| Formula | Space group | Method | Result |
|---|---|---|---|
| Cr1 Ra1 S2 | P4/nmm, tetragonal | r2SCAN meta-GGA | density of electronic states g(E) within roughly 0.4 eV on either side of the Fermi level 0.173 states/eV per atom; spin polarization near the Fermi level 98.09 %; largest local magnetic moment (spin contribution) 3.656 μ_B |
| Cd3 Mg2 Se1 Te4 | R3m, rhombohedral | DFT (PBEsol) | hole conductivity effective mass (directional harmonic mean) 0.244 m₀; isotropic shear modulus μ (Hill approximation) 13.25 GPa; E<sub>VRH</sub> 35.89 GPa; elastic stiffness coefficient c<sub>11</sub> 62.46 GPa; elastic stiffness coefficient c<sub>12</sub> 31.94 GPa |